DFT results

## CoFeLi$_2$O$_4$ (C2/m)
DFT (PBEsol) results
remark: doubtful
magnetic moment: 0.60 μ_B/atom

## Zn$_2$Pb$_4$SeTe$_5$ (Pm), uniaxial strain ∥ [100]: -1%
PBE0@PBE results
calculated minimum vertical band gap: 2.077 eV

## Ta$_2$CaSrO$_6$ (I$\bar{4}$2m), biaxially strained by +3% in the (110) plane
DFT (PBEsol) results
cell length a: 5.645 angstrom
lattice parameter c: 8.289 angstrom
density: 7.369 g/cm3
average nearest-neighbour interatomic distance: 2.146 angstrom
shortest Ta–neighbor distance in the first coordination shell: 1.990 angstrom
distance from Ta to its farthest first-shell neighbor: 2.074 angstrom

## Al$_2$InSb$_3$ (P3m1)
DFT (PBEsol) results
elastic stiffness coefficient c$_{33}$: 94.86 GPa
elastic stiffness coefficient c$_{44}$: 22.90 GPa
ν$_H$: 0.279
empirically estimated Vickers hardness: 3.916 GPa
longitudinal sound speed in the polycrystalline material: 4.213 km/s
speed of sound (shear waves, polycrystal): 2.333 km/s